{"formula": "rhombohedral NaYIn₂Cl₆", "sg": "R3", "xc": "HSE06", "computed smallest valence-to-conduction band gap at the same k-point [eV]": 4.654}
{"formula": "cubic VIrPb", "sg": "F4̄3m", "xc": "HSE06", "computed smallest valence-to-conduction band gap at the same k-point [eV]": 1.584, "harmonic average of the effective mass of holes over crystal directions [mₑ]": 0.730}
{"formula": "CuAgAl2C2O2Cl8", "sg": "P1", "xc": "r2SCAN+D3(BJ)", "computed smallest valence-to-conduction band gap at the same k-point [eV]": 3.933}
{"formula": "monoclinic BAl₄Sb₅", "sg": "Cm", "xc": "HSE06", "computed smallest valence-to-conduction band gap at the same k-point [eV]": 1.220, "harmonic average of the effective mass of holes over crystal directions [mₑ]": 0.189, "shear modulus (VRH average) [GPa]": 37.89, "VRH Young's modulus [GPa]": 94.45, "Hill-averaged Poisson ratio": 0.246, "empirical-model Hv [GPa]": 5.722}
{"formula": "TiSiO4", "sg": "Pnc2", "xc": "DD-PBE0", "computed smallest valence-to-conduction band gap at the same k-point [eV]": 4.630}
{"formula": "trigonal AcHgO₆I", "sg": "P312", "xc": "HSE06", "computed smallest valence-to-conduction band gap at the same k-point [eV]": 3.187}
{"formula": "trigonal Sr₃Ag₂Mg₂P₄", "sg": "P3̄m1", "case": "biaxial ε∥ = +2%, (101̄0) plane", "xc": "TASK", "computed smallest valence-to-conduction band gap at the same k-point [eV]": 1.384}
{"formula": "trigonal Sn₄SSe₇", "sg": "P3m1", "xc": "optB86b-vdW", "computed smallest valence-to-conduction band gap at the same k-point [eV]": 0.913}
{"formula": "rhombohedral KAg₂YCl₆", "sg": "R3̄", "xc": "PBEsol", "computed smallest valence-to-conduction band gap at the same k-point [eV]": 3.170}
{"formula": "tetragonal ZnGeP₂ (zinc germanium phosphide)", "sg": "I4̄2d", "case": "lattice parameters set to ZnGeAs₂ values", "xc": "PBE0", "computed smallest valence-to-conduction band gap at the same k-point [eV]": 2.049, "experiment": "unstrained ZnGeP2 (chalcopyrite, I-42d): smallest direct gap 2.37 eV (298 K)"}
{"formula": "monoclinic Na₂CaHfTe₄", "sg": "P2/m", "xc": "PBEsol", "computed smallest valence-to-conduction band gap at the same k-point [eV]": 0.154}
{"formula": "NaLa2TaO6", "sg": "P21/c", "xc": "HSE12s+SOC", "computed smallest valence-to-conduction band gap at the same k-point [eV]": 6.183}
{"formula": "ScAlN2", "sg": "R3m", "case": "-3% biaxial strain in the (11-20) plane", "xc": "DD-PBE0", "computed smallest valence-to-conduction band gap at the same k-point [eV]": 4.327}
{"formula": "BaCaPt2O6", "sg": "Amm2", "xc": "HSE06", "computed smallest valence-to-conduction band gap at the same k-point [eV]": 2.651}
{"formula": "monoclinic YSc₃In₂N₆", "sg": "P2/m", "xc": "r2SCAN+SOC", "computed smallest valence-to-conduction band gap at the same k-point [eV]": 1.248}
{"formula": "tetragonal BeGaAlTe₄", "sg": "I4̄", "case": "biaxial ε∥ = +1.6%, (001) plane", "xc": "HSE06", "computed smallest valence-to-conduction band gap at the same k-point [eV]": 2.407, "strain energy per atom [meV/atom]": 2.947, "direction-averaged in-plane stress σip (positive for tension) [GPa]": 0.993}